compound	functional	Pt-H distance (new bond, first product) [angstrom]	Mayer bond order of the new Pt-H bond in the first product	q_Hirshfeld(Pt) in product 1 [e]	Al-C distance (new bond, second product) [angstrom]	Al–C Mayer bond order in the second product (new bond)	Hirshfeld charge on Al in the second product [e]
gas-phase ligand exchange PtH(MeCp)(CH3)2 + AlH3 → PtH2(MeCp)(CH3) + AlH2(CH3)	ωB97X-D3(BJ)	1.55	0.87	0.34	1.95	1.07	0.52